Calculated properties

Crystal  Symmetry  System  Functional  Remark  Result
oxygen vacancy (V_O) close to the interface of ZnO(112̄0) with amorphous Al₂O₃  -  0.5 Å into the ZnO from interface 1  TASK  one site in one model; a metastable level in HSE06; the same calculation in HSE06 missed its lab check  energy of the +2/+1 transition level relative to the valence-band edge of ZnO 1.45 eV; energy of the +1/0 transition level relative to the valence-band edge of ZnO 0.94 eV
Ir  Fm-3m  cleavage through a sheet of Pt on Ir sites in the (111) plane, 3.91 Pt per nm² or 1 per 4 primitive cells of the plane, neutral cell, cut between atomic planes 2.22 Å apart  r2SCAN  -  unrelaxed E_sep (opening δ = 0.25 Å) 0.537 J m⁻²; unrelaxed E_sep (opening δ = 0.45 Å) 1.297 J m⁻²; unrelaxed E_sep (opening δ = 0.65 Å) 2.054 J m⁻²; unrelaxed E_sep (opening δ = 0.9 Å) 2.853 J m⁻²; unrelaxed E_sep (opening δ = 1.4 Å) 3.871 J m⁻²; unrelaxed E_sep (opening δ = 2.2 Å) 4.510 J m⁻²
Si₀.₅Ge₀.₅(100)-p(2×2) (clean, asymmetric-dimer model)  -  O atom (bonded to O, and to Si of the surface) of intact adsorbed O3, coverage 0.82 per nm²  HSE06 ΔSCF on r²SCAN+rVV10 geometries  one random arrangement of the alloy; at best metastable, as a reacted form is lower; less sure, as electrons probably drifted into a level that the hole pulls down  BE(O 1s) relative to E_vac of the surface prior to adsorption (single-line experimental calibration) 536.17 eV
GaInS₂Se in a single α-In₂Se₃-type layer with bottom-up stacking S, Ga, Se, In, S  -  the polar form is the one with its fourfold metal below, in the reversed form with its fourfold metal above, on the polar form's lattice  PBEsol  not checked against measurements  energy relative to the polar phase 310.80 meV per 5-atom cell; V(top vacuum) − V(bottom vacuum) 1.160 V
tetragonal SrTiO3  I4/mcm  Au on Ti's site, net spin 0 μB at charge -1 and 1 μB at charge -2  HSE06  one charge is never the lowest (negative U); depends on the cell's size; may include a distortion of the host itself; such energies were too low in their lab check  vertical photoionization energy for electron emission from charge state -2 2.09 eV; vertical optical emission energy, defect to valence band, charge -2 before capture 1.27 eV
an intermediate of the gas-phase ligand exchange Zr(C2H5)Cl3 + Zn(C2H5)2 → Zr(C2H5)2Cl2 + Zn(C2H5)Cl  -  singlet, with both the old and the new bonds, off the path  ωB97X-D3(BJ)  -  Zr-Cl internuclear distance for the bond broken in going from reactants to products 2.54 Å; Zr–Cl Mayer BO (bond cleaved in the reaction) 0.70; Zn-C internuclear distance for the bond broken in going from reactants to products 2.29 Å; Zn–C Mayer BO (bond cleaved in the reaction) 0.37; Zr-C bond distance (bond that forms during the reaction) 2.29 Å; bond order (Mayer) of the Zr–C bond formed on going from reactants to products 0.66
reaction Si₃H₈* → SiH₃SiHSiH₃* + H* on Ni-terminated δ-Ni₂Si(100) (axes b < a < c) precovered with 5.7 Cl per nm²  -  1.05 nm² cell  optB88-vdW//rev-vdW-DF2  not checked against measurements; an adsorbed state may be short-lived; it may split as it lands  ΔEr (each adsorbed species calculated separately) -0.27 eV
prereaction complex for gas-phase formation of BBr₂OOH and HBr from BBr₃ and H₂O₂ by protonolysis  -  singlet  PW6B95-D3(BJ)//ωB97X-D3(BJ)  not checked against measurements  enthalpy change from the free reactants at 298 K -29.5 kJ/mol
N on O's site near the interface of amorphous Al2O3 on amorphous In3GaZn2O8  -  2.4 Å into the amorphous In3GaZn2O8 from interface 1, at a site bonded to 2 Ga + 1 Zn  r2SCAN  one site in one model; shallow levels aren't counted; includes a wider rearrangement of the stack; a more oxidized form may be more stable; its depth differs with its charge  equilibrium charge state for EF = E_VBM of a-In₃GaZn₂O₈ 5 e; charge state of lowest formation energy at the conduction band minimum of amorphous In₃GaZn₂O₈ 0.00 e
gaseous C6HF5  -  name: pentafluorobenzene  binary-encounter-Bethe (BEB) theory on G0W0 levels//ωB97X-D3(BJ)  not checked against measurements  electron energy at the peak of the ionisation cross section 101 eV
bromellite (BeO)  -  indium interstitial migration, path: the lowest for long-range travel, charge +1  PBEsol  not checked against measurements  activation barrier for hopping 2.28 eV
(111) face of bare nickel  -  ordered monolayer of the carboxylic acid C12H24O2 (R-COOH → RCOO* + ½ H2, R = undecyl)  r²SCAN+rVV10 on rev-vdW-DF2 geometries  this kind of calculation missed its lab check  energetically most favorable coverage on a per-molecule basis (out of 3.85, 4.81 and 5.5) 4.81 molecules/nm²
clean (0001) surface of titanium  -  O atom (in OH; bonded to H, and to 3 Ti of the surface) of the adsorbed product of the step H2O → OH* + H* (H2O dissociates at a bond to H), coverage 0.84 per nm²  PBEsol ΔSCF on r²SCAN+rVV10 geometries  not checked against measurements; the product may have lower forms  shift in O 1s core ionisation energy (binding energy plus adsorbate-free surface work function) relative to oxygen attached to 2 H in H₂O gas -2.57 eV
SiCl₃N(CH₃)₂(a) → SiCl₂N(CH₃)₂(a) + Cl(a) on the Si-terminated (110) face of Mo₅Si₃  -  -  harmonic transition-state theory on optB88-vdW//rev-vdW-DF2  the same calculation in rev-vdW-DF2 missed its lab check on barriers; the saddle is mainly another motion than the bond's breaking  decadic logarithm of the forward rate coefficient in s⁻¹ at 200 °C 6.1; decadic logarithm of the forward rate coefficient in s⁻¹ at 300 °C 7.0; decadic logarithm of the forward rate coefficient in s⁻¹ at 400 °C 7.7; log10 of the reverse reaction rate per site in s⁻¹ at unit coverages and 300 °C -4.8; log10 of the fraction of gas-phase collisions with the surface that lead to reaction at 300 °C -4.5
bare CoSi2(111), ending in a Si-Co-Si trilayer  -  ordered monolayer of the carboxylic acid C5H10O2 (R-COOH → RCOO* + ½ H2, R = butyl), 4.1 molecules per nm², 2 per cell  optB88-vdW on rev-vdW-DF2 geometries  not checked against measurements  ΔE_rxn per molecule (vs uncoated surface + gas, negative if favourable) -1.64 eV
aqueous-phase conversion of [Mn(H₂O)₆]³⁺ to [Mn(C₄H₄O₆)(H₂O)₄]⁺ by uptake of C₄H₄O₆²⁻ and loss of 2 H₂O  -  ligand, in any protonation state: L-tartrate  r²SCAN-D4/SMD//B3LYP-D4 with no outer waters  the same calculation in ωB97M-V/SMD missed its lab check; the method's mean absolute error on like measurements is 10.1 log units  decadic logarithm of the complexation constant at 25 °C 31.3
amorphous Ga₂O₃  -  Ga atom (bonded to 4 O; to 5 O without the defect; 2.29 Å from the defect) at an O vacancy holding one H (charge +1; as H on metal; the missing O was bonded to 3 Ga; nearest metals Ga at 1.7 Å, Ga at 1.9 Å, Ga at 2.3 Å, Ga at 3.0 Å and Ga at 3.7 Å)  r2SCAN  such values missed their lab check; a learned potential made the glass  ⁷¹Ga NMR quadrupolar coupling parameter C_Q 11.6 MHz; ηQ 0.65
adsorbate-free Cu(111)  -  reaction C5H5* + H* → CpH (ligand's removal by adsorbed hydrogen; following CpH → C5H5* + H*), 0.88 nm² cell  r²SCAN+rVV10  not checked against measurements  Ea 1.14 eV; Ea,rev (from adsorbed products) 0.58 eV; ΔE‡_overall, largest rise from any state to a subsequent one, desorption step included 1.49 eV
As vacancy near the interface of In₀.₅Al₀.₅As strained in-plane to the In₀.₅Ga₀.₅As(001) lattice  -  6.6 Å into the In0.5Ga0.5As from interface 1, at a site bonded to 2 Ga + 2 In  TASK  one site in one model; one charge is only metastable; not converged with the cell's size; the same calculation in HSE06 missed its lab check  energy of the -1/-2 transition level relative to the valence-band edge of In₀.₅Ga₀.₅As 1.12 eV
amorphous multicomponent oxide with In, Ga and Zn cations in a mole ratio of 2:1:1  -  O atom (bonded to 1 In, 1 Ga and 1 Zn; 2.76 Å from the defect) at interstitial H (charge -1; as H on metal; nearest metals Ga at 1.6 Å, In at 2.6 Å, Ga at 2.7 Å, Zn at 2.7 Å and Ga at 2.8 Å)  LAK on r²SCAN geometries  such values missed their lab check; a learned potential made the glass; usually not the lowest form at this charge  ¹⁷O quadrupole coupling constant (C_Q) 4.92 MHz
In-Ga-O in the amorphous phase (In:Ga at. ratio 2:1)  -  O atom (bonded to 3 In and 1 Ga; to 2 In and 1 Ga without the defect; 3.10 Å from the defect) at an O vacancy holding one H (charge -1; as H on metal; the missing O was bonded to 1 In and 2 Ga; nearest metals In at 1.5 Å, Ga at 2.1 Å, Ga at 2.1 Å, In at 3.2 Å and Ga at 3.4 Å)  r2SCAN  such values missed their lab check; a learned potential made the glass; the structure isn't a minimum in HSE06; it may ionize in a larger cell; metals trap two of the electrons, and in HSE06 such forms are almost never as stable as charge +1  ¹⁷O quadrupole coupling constant (C_Q) 2.94 MHz; ηQ 0.45
ordered Hf₀.₅Zr₀.₅O₂  Pc  defect pair of titanium at the hafnium position and the hydrogen interstitial (Ti_Hf–Hᵢ), polar orthorhombic phase, Hf and Zr in alternate (001) planes, charge -3, C1 symmetry, local vibrational mode: the 3rd highest of 3  RPBE at r²SCAN's lattice  -  harmonic frequency ω 1027 1/cm
inward hopping of N atoms at the stepped (321) facet of Mo  -  the most weakly bound atom of an adsorbed layer of 5.4 N atoms/nm² (3 per cell), with the others left on the surface, from its most stable site up to 2.15 Å deep to that 2.15 to 4.3 Å deep  RPBE + harmonic transition-state theory on rescaled rev-vdW-DF2 geometries and vibrations  not checked against measurements  log10 k (k in s⁻¹) at 200 °C -3.5; log10 k (k in s⁻¹) at 300 °C -0.6; log10 k (k in s⁻¹) at 400 °C 1.4
top-layer PtSSe (Se-Pt-S from the bottom) over bottom-layer GaS, AbbA CbA stacking  -  sites lettered from the bottom, anions in capitals, strained to a common lattice  rev-vdW-DF2  not checked against measurements  electrostatic potential of the top vacuum region relative to the bottom one -848.9 mV; wavenumber of the rigid-layer shear mode 15.7 1/cm; rigid-layer compressional mode frequency 25.1 1/cm
tetragonal ordered Ga₀.₅Al₀.₅Sb  P4̄m2  iron interstitial (Feᵢ), an ordered alloy  r²SCAN+rVV10 with HSE06 band edges  a lower state may be missing; such peaks were too low in GaN  emission maximum assuming radiative hole capture by a center of charge 0 0.64 eV
bilayer of GaSe-type GaInSe2 (Se-In-Ga-Se from the bottom) on ZrSe2 sliding from AbC AbbA to AbC BccB stacking  -  sites lettered from the bottom, anions in capitals, strained to a common lattice  LDA  not checked against measurements; the LDA lacks long-range dispersion  interlayer binding energy (in AbC AbbA stacking) 12.19 meV/Å²
gaseous BEt3  -  name: triethylborane  G0W0@ωB97X-D3(BJ)//ωB97X-D3(BJ)  -  binding energy of occupied level 1, counted from the highest, with levels of like energy grouped 10.4 eV; binding energy of occupied level 2, counted from the highest, with levels of like energy grouped 12.4 eV; binding energy of occupied level 3, counted from the highest, with levels of like energy grouped 12.8 eV; binding energy of occupied level 4, counted from the highest, with levels of like energy grouped 13.1 eV; binding energy of occupied level 5, counted from the highest, with levels of like energy grouped 14.8 eV; binding energy of occupied level 6, counted from the highest, with levels of like energy grouped 15.4 eV
unsupported 6-cation-layer (001) slab cleaved from ferroelectric o-HfO₂ (Pca21)  -  polar axis c, with 2 H2O taken up on each face per 26 Å² cell, faces named by its polarization as cut  r²SCAN on r²SCAN+rVV10 geometries  not checked against measurements; the film left that phase as it relaxed, and what it became depends on the search  slab energy in excess of the bulk crystal and free H₂O at 0 K, divided by the total area of both surfaces -0.200 J m⁻²; energy measured from the monoclinic (P21/c) bulk and a reservoir of free H₂O at 0 K 7.2 meV per cation
amorphous La2O3  -  reaction La-O + H2 → La-H + H-O of one molecule with one La-O bond, mean over 3 typical bonds  r²SCAN on r²SCAN+rVV10 geometries  the same calculation in r2SCAN+rVV10 missed its lab check on reaction energies; a learned potential made the glass; the search is unsure in glasses with a metal; many such bonds gave no path; at some sites the attacked bond doesn't fully break; the product is barely a minimum; at some sites it includes a lasting rearrangement of the glass  reaction energy relative to the gas-phase molecule and the pristine glass (negative = exothermic) 0.71 eV
low-density a-InGaZnO₄ (ρ = 4.75 g/cm³)  -  O atom (neighbours Ga at 1.94 Å (which has 4 O), Zn at 2.07 Å (4 O), In at 2.08 Å (4 O), Zn at 2.18 Å (4 O)), defect-free, quenched sample 8, 1 eV broadening, energy scale calibrated to ZnO's measured peak  LAK with a full core hole on r²SCAN geometries  not checked against measurements; a learned potential made the glass  oxygen K-edge photoabsorption cross section at peak 1 of 3 1.00 Mb; O K-edge absorption cross section at the 2nd of 3 peaks 0.49 Mb; O K-edge XAS peak height (absolute cross section, 3rd of 3 peaks) 0.54 Mb
In-Ga-O in the amorphous phase (In:Ga at. ratio 1:2)  -  O atom (bonded to 1 In and 2 Ga; 2.61 Å from the defect) at interstitial H (charge -1; as H on metal; nearest metals Ga at 1.6 Å, Ga at 2.2 Å, Ga at 2.6 Å, In at 2.8 Å and Ga at 3.1 Å)  HSE06 on r²SCAN geometries  such values missed their lab check; a learned potential made the glass; usually not the lowest form at this charge; the sign means little, as η is near 1  ¹⁷O quadrupole coupling constant (C_Q) 4.70 MHz
reaction of aqueous [CeF₂(H₂O)₇]2+ with F- to form [CeF₃(H₂O)₅]+ and 2 H₂O  -  -  PBE0-D3(BJ)/SMD//B3LYP-D4 with no outer waters  the same calculation in ωB97M-V/SMD missed its lab check; the method's mean absolute error on like measurements is 10.0 log units  decadic logarithm of the complexation constant at 25 °C 26.2